{"formula": "Al(N(CH3)2)3 adsorbed on Al/Rh-terminated RhAl(110) precovered with 12.4 F per nm²", "case": "1.77 nm² cell", "xc": "rev-vdW-DF2", "remark": "the surface itself rearranges; the layer rearranges into a higher form than its reference, and a lower one may exist; an adsorbed state may be short-lived; the layer has a lower arrangement that the search missed; may include a further rebuilding of the surface", "shortest N–Al bond length between adsorbate and surface [Å]": 2.04, "d_max(Al-N) within the adsorbate [Å]": 1.93, "d_max(C-N) within the adsorbate [Å]": 1.50}
{"formula": "Ti(N(CH3)2)3Cp adsorbed on Al-terminated Al3Ti(110)", "xc": "rev-vdW-DF2", "shortest N–Al bond length between adsorbate and surface [Å]": 2.10, "d_max(Ti-N) within the adsorbate [Å]": 2.22, "d_max(C-N) within the adsorbate [Å]": 1.49, "d_max(Ti-C) within the adsorbate [Å]": 2.41, "longest intra-adsorbate C-C bond length [Å]": 1.42}
{"formula": "CH₃CH(CH₃)NCHCH₃ on Al/Ni-terminated NiAl(110)", "xc": "rev-vdW-DF2", "shortest N–Al bond length between adsorbate and surface [Å]": 2.07, "longest intra-adsorbate C-C bond length [Å]": 1.53, "d_max(C-N) within the adsorbate [Å]": 1.48}
{"formula": "trisilylamine adsorbed on bare α-Al2O3(0001)", "case": "coverage 0.73 per nm², intact", "xc": "r2SCAN+rVV10", "remark": "at best metastable, as a reacted form is lower in r2SCAN+rVV10", "shortest bond from adsorbate N to surface Al [Å]": 1.89, "shortest bond from adsorbate Si to surface O [Å]": 1.71, "shortest bond from adsorbate H to surface Al [Å]": 1.70, "largest adsorption-induced change in Si-N bond length [Å]": 0.300, "largest adsorption-induced change in Si-H bond length [Å]": 0.215}
{"formula": "NH₂ on clean Al(111)", "case": "coverage 0.91 per nm², intact", "xc": "vdW-DF2", "shortest bond from adsorbate N to surface Al [Å]": 2.03}
{"formula": "nitrogen adatom on the clean AlN (101̄0) surface", "case": "coverage 1.08 per nm²", "xc": "r2SCAN+rVV10", "shortest bond from adsorbate N to surface Al [Å]": 1.86, "d(N_ads–N_surf), shortest [Å]": 1.47}
{"formula": "atomic N surface species on the Al-terminated (110) face of Al₃Ta", "xc": "rev-vdW-DF2", "shortest N–Al bond length between adsorbate and surface [Å]": 1.83, "shortest N–Ta bond length between adsorbate and surface [Å]": 2.06}
{"formula": "N₂* on Al-terminated RuAl(100)", "xc": "rev-vdW-DF2", "shortest N–Al bond length between adsorbate and surface [Å]": 1.95, "shortest N–Ru bond length between adsorbate and surface [Å]": 2.23, "N-N bond length of the adsorbed species [Å]": 1.37}
{"formula": "NH adsorbed on the Al-terminated (110) surface of γ-TiAl", "xc": "rev-vdW-DF2", "shortest N–Al bond length between adsorbate and surface [Å]": 2.06, "shortest N–Ti bond length between adsorbate and surface [Å]": 2.12, "intra-adsorbate N–H bond length [Å]": 1.03}
{"formula": "adsorbed HN(CH₃)₂ on Al-terminated θ-CuAl₂(001)", "xc": "rev-vdW-DF2", "shortest N–Al bond length between adsorbate and surface [Å]": 2.10, "intra-adsorbate C–N bond length [Å]": 1.48}